First-principles data

With r²SCAN with HSE06's opening, we obtain for a-SiO<sub>2</sub>/largely crystalline HfO<sub>2</sub> with a mixed TbO_x–YO_x layer (75% Tb, 25% Y) (remark: a learned potential made the glass; 4f levels left out) a calculated slab bandgap of 5.029 eV. Calculations on a-SiO<sub>2</sub>/largely crystalline HfO<sub>2</sub> with an oxide layer holding 3.6×10¹⁴ Cs cations per cm² with r²SCAN with HSE06's opening (remark: a learned potential made the glass; this method failed its lab check) yield a calculated slab bandgap of 4.231 eV. Calculations on a-SiO<sub>2</sub>/largely crystalline HfO<sub>2</sub> with a mixed ScO_x–YO_x layer (50% Sc, 50% Y) with r²SCAN with HSE06's opening (remark: a learned potential made the glass) yield a calculated slab bandgap of 5.039 eV. With r²SCAN with HSE06's opening, we obtain for a-SiO<sub>2</sub>/largely crystalline HfO<sub>2</sub> with a mixed DyO_x–SrO_x layer (50% Dy, 50% Sr) (remark: a learned potential made the glass; 4f levels left out) a calculated slab bandgap of 4.834 eV. With r²SCAN with HSE06's opening, we obtain for amorphous SiO2/largely crystalline HfO2 with an oxide layer of 75% La and 25% Mg (remark: a learned potential made the glass) a calculated slab bandgap of 5.062 eV. Calculations on a-SiO<sub>2</sub>/largely crystalline HfO<sub>2</sub> with a mixed LuO_x–BeO_x layer (75% Lu, 25% Be) with r²SCAN with HSE06's opening (remark: a learned potential made the glass) yield a calculated slab bandgap of 5.041 eV. With r²SCAN with HSE06's opening, we obtain for a-SiO<sub>2</sub>/largely crystalline HfO<sub>2</sub> with an oxide layer holding 3.6×10¹⁴ Bi cations per cm² (remark: a learned potential made the glass; this method failed its lab check) a calculated slab bandgap of 4.442 eV. Calculations on a-SiO<sub>2</sub>/largely crystalline HfO<sub>2</sub> with a dipole layer of mixed oxide, 50% Dy plus 50% Gd, dosed at 3.6×10¹⁴ cations cm⁻² with r²SCAN with HSE06's opening (remark: a learned potential made the glass; this method failed its lab check; 4f levels left out) yield a calculated slab bandgap of 5.019 eV. With r²SCAN with HSE06's opening, we obtain for a-SiO<sub>2</sub>/largely crystalline HfO<sub>2</sub> with a mixed YO_x–PO_x layer (75% Y, 25% P) (remark: a learned potential made the glass) a calculated slab bandgap of 5.026 eV. Calculations on amorphous SiO2/largely crystalline HfO2 with an oxide layer of 75% Ac and 25% Mg with r²SCAN with HSE06's opening (remark: a learned potential made the glass) yield a calculated slab bandgap of 4.789 eV. Calculations on amorphous SiO2/largely crystalline HfO2 with an oxide layer of 75% Mo and 25% Dy with r²SCAN with HSE06's opening (remark: a learned potential made the glass; 4f levels left out) yield a calculated slab bandgap of 3.163 eV. With r²SCAN with HSE06's opening, we obtain for amorphous SiO2/largely crystalline HfO2 with an oxide layer of 75% Sn and 25% Tc (remark: a learned potential made the glass) a calculated slab bandgap of 2.282 eV. With r²SCAN with HSE06's opening, we obtain for a-SiO<sub>2</sub>/largely crystalline HfO<sub>2</sub> with a mixed AcO_x–SrO_x layer (75% Ac, 25% Sr) (remark: a learned potential made the glass) a calculated slab bandgap of 4.738 eV. With r²SCAN with HSE06's opening, we obtain for a-SiO<sub>2</sub>/largely crystalline HfO<sub>2</sub> with a mixed AgO_x–TlO_x layer (50% Ag, 50% Tl) (remark: a learned potential made the glass) a calculated slab bandgap of 3.441 eV. With r²SCAN with HSE06's opening, we obtain for amorphous SiO2/largely crystalline HfO2 with an oxide layer of 75% Zr and 25% Nb (remark: a learned potential made the glass) a calculated slab bandgap of 4.557 eV. With r²SCAN with HSE06's opening, we obtain for amorphous SiO2/largely crystalline HfO2 with an oxide layer of 75% Zr and 25% Dy (remark: a learned potential made the glass; 4f levels left out) a calculated slab bandgap of 5.136 eV. Calculations on a-SiO<sub>2</sub>/largely crystalline HfO<sub>2</sub> with a mixed LuO_x–AlO_x layer (75% Lu, 25% Al) with r²SCAN with HSE06's opening (remark: a learned potential made the glass) yield a calculated slab bandgap of 4.939 eV. Calculations on a-SiO<sub>2</sub>/largely crystalline HfO<sub>2</sub> with a mixed ZrO_x–ScO_x layer (75% Zr, 25% Sc) with r²SCAN with HSE06's opening (remark: a learned potential made the glass) yield a calculated slab bandgap of 5.098 eV. Calculations on a-SiO<sub>2</sub>/largely crystalline HfO<sub>2</sub> with a dipole layer of mixed oxide, 50% Sn plus 50% W, dosed at 10.9×10¹⁴ cations cm⁻² with r²SCAN with HSE06's opening (remark: a learned potential made the glass; this method failed its lab check) yield a calculated slab bandgap of 3.518 eV. With r²SCAN with HSE06's opening, we obtain for a-SiO<sub>2</sub>/largely crystalline HfO<sub>2</sub> with a mixed MgO_x–LiO_x layer (75% Mg, 25% Li) (remark: a learned potential made the glass) a calculated slab bandgap of 4.874 eV. Calculations on a-SiO<sub>2</sub>/largely crystalline HfO<sub>2</sub> with a mixed BO_x–SrO_x layer (50% B, 50% Sr) with r²SCAN with HSE06's opening (remark: a learned potential made the glass) yield a calculated slab bandgap of 4.821 eV. With r²SCAN with HSE06's opening, we obtain for a-SiO<sub>2</sub>/largely crystalline HfO<sub>2</sub> with a mixed PbO_x–CsO_x layer (75% Pb, 25% Cs) (remark: a learned potential made the glass) a calculated slab bandgap of 3.871 eV. Calculations on a-SiO<sub>2</sub>/largely crystalline HfO<sub>2</sub> with a mixed LaO_x–BO_x layer (75% La, 25% B) with r²SCAN with HSE06's opening (remark: a learned potential made the glass) yield a calculated slab bandgap of 5.064 eV. With r²SCAN with HSE06's opening, we obtain for a-SiO<sub>2</sub>/largely crystalline HfO<sub>2</sub> with a mixed TaO_x–InO_x layer (75% Ta, 25% In) (remark: a learned potential made the glass) a calculated slab bandgap of 4.544 eV.